| crystal | space group | case | theory | remark | result |
|---|---|---|---|---|---|
| In2ScYN4 | P4mm, No. 99 | +1% biaxial strain in the (001) plane | DFT (PBEsol) | doubtful: two programs disagree under PBEsol | softest optical mode frequency at q = 0 (negative if unstable) 29.02 cm⁻¹ |
| PtIn2 | Fm-3m | +2.25% uniaxial strain along [110], other dimensions held | MACE-MPA-0 (machine-learned potential) | - | ΔE vs. the undeformed cell 4.149 meV atom⁻¹; uniaxial stress σ (positive in tension) 2.538 GPa |
| Pb4CdS5 | R-3m | - | DFT-LDA | - | direction-averaged hole mass m_h (harmonic mean) 0.238 m_0 |
| NbSeS4 | C2/c, No. 15 | - | r2SCAN+D3(BJ) | - | electronic DOS in a window of about ±0.4 eV centered on the Fermi energy 0.312 states/eV per atom; highest Γ-point phonon frequency of the simulation cell 421.9 cm⁻¹ |